## Ca3MoO6 [#148], (11-20) face
band alignment (HSE06, as a correction to r²SCAN+rVV10) results
remark: from the mean of two faces 0.7 eV apart; about 0.6 eV less on a face of like energy
limiting barrier from GaAs by HSE06: 0.89 eV
barrier for holes from GaAs by HSE06 at the most stable face: 0.89 eV

## HfGe2O6 [C2/c], (100) surface
band alignment (HSE06, as a correction to r²SCAN+rVV10) results
remark: about 0.7 eV more on a face of like energy
limiting barrier from GaAs by HSE06: 0.57 eV
barrier for electrons from GaAs by HSE06 at the most stable face: 0.57 eV

## DyLuCu2O4 [#164], (10-10) face
band alignment (HSE06, as a correction to r²SCAN+rVV10) results
remark: 4f levels left out
limiting barrier from GaAs by HSE06: 0.48 eV
barrier for holes from GaAs by HSE06 at the most stable face: 0.48 eV
barrier for electrons from GaAs by HSE06 at the most stable face: 2.00 eV